Simulation summary

| compound | case | method | remark | d_F-Hf [Å] | surface–adsorbate F–Al bond length [Å] |
|---|---|---|---|---|---|
| fluorinated m-HfO$_2$(-111) slab with 18.3 F atoms per nm² of surface | surface F atom (bonded to Hf, and to Al of the adsorbate; 0.1 Å above the adsorbate-free surface's top heavy atom) beside intact adsorbed AlEt3, surface concentration Γ = 0.76 nm⁻² | r2SCAN+rVV10 | the surface is metastable, as it has a lower form; partly dissociated, with a bond stretched by over 18%; a bond of the surface opens | 2.09 | 1.83 |